| compound | space group | functional | D(E) averaged from about 0.4 eV below to about 0.4 eV above E_F [states/eV per atom] |
|---|---|---|---|
| PdAu2Sn4 | P-1 | DFT (PBEsol) | 0.360 |